| Compound | Case | Theory | Remark | Quadrupole coupling C_Q of ¹⁷O [MHz] | Field-gradient asymmetry η |
|---|---|---|---|---|---|
| amorphous InGaZnO4 generated with a cooling rate of 270 K/ps | O atom (bonded to 2 In and 1 Zn; 3.30 Å from the defect) at an O vacancy (charge +2; the missing O was bonded to 1 In and 2 Zn; nearest metals Zn at 1.9 Å, Zn at 2.3 Å, In at 2.4 Å, Zn at 3.3 Å and In at 3.3 Å) | r2SCAN meta-GGA | such values missed their lab check; a learned potential made the glass | 5.38 | 0.52 |